Q: What does r²SCANh give for AlGaP2Te6Se2 in P1?
A: The ΔE_mix vs. P1 AlPTe3Se and P1 GaPTe3Se is -0.026 meV/atom.